DFT results

VSn2Se6 (space group P-3m1), +2.25% shear strain between [11-20] and [0001]
functional: DFT (LDA)
D(E) averaged from about 0.2 eV below to about 0.2 eV above E<sub>F</sub>: 0.392 states/eV per atom
spin polarization around the Fermi energy: 69.41 %
maximum site-projected spin moment: 1.514 μ_B